Calculated properties

HSE run on beta-Ga2O3 (C2/m), Zn on Ga's site next to interstitial Li, charge +2, spin 1, on the Ga site with 4 O at a mean 1.84 Å, about Cs symmetry, nucleus: Ga with 4 O at 1.82 to 1.89 Å, 1.89 Å from the atom with the most spin, mean of 2 alike (remark: the isotropic part lacks core polarization) finished: ⁶⁹Ga principal hyperfine coupling constant (smallest in magnitude) = -37.0 MHz, intermediate-magnitude principal value of the ⁶⁹Ga hyperfine tensor = -38.1 MHz, largest-magnitude principal value of the ⁶⁹Ga hyperfine tensor = -39.1 MHz
HSE run on wurtzite GaN, As_N–P_N pair, charge +1, spin 1/2, about C1 symmetry, nucleus: Ga with 2 N at 1.87 Å, 1 P at 2.23 Å and 1 As at 2.30 Å, 2.3 Å from the atom with the most spin (remark: the isotropic part lacks core polarization) finished: ⁶⁹Ga principal hyperfine coupling constant (smallest in magnitude) = -2.45 MHz, intermediate-magnitude principal value of the ⁶⁹Ga hyperfine tensor = -84.0 MHz, largest-magnitude principal value of the ⁶⁹Ga hyperfine tensor = -88.2 MHz
HSE run on ZB GaAs, Si_As–Zn_Ga pair, charge -1, spin 1/2, about C3v symmetry, nucleus: Ga with 4 As at 2.45 to 2.46 Å, 6.18 Å from the atom with the most spin, mean of 3 alike (remark: the isotropic part lacks core polarization) finished: ⁶⁹Ga principal hyperfine coupling constant (smallest in magnitude) = 22.5 MHz, intermediate-magnitude principal value of the ⁶⁹Ga hyperfine tensor = 22.9 MHz, largest-magnitude principal value of the ⁶⁹Ga hyperfine tensor = 38.2 MHz